First-principles data

Compound; Symmetry; Method; Net moment [μB/atom]
HfTiGa2; I41md; r2SCAN meta-GGA; 0.00